Formula & Symmetry & Case & Method & Remark & E$_{vac}$ − E$_F$ [eV] \\
\hline
fluorite NpO$_2$ & - & (111) slab, film 12.3 angstroms in thickness & PBEsol & doubtful & 3.74 \\
IrRuBaGe$_2$ & I$\bar{4}$m2 & (100) slab, film 4.3 angstroms in thickness & r2SCAN & - & 4.04 \\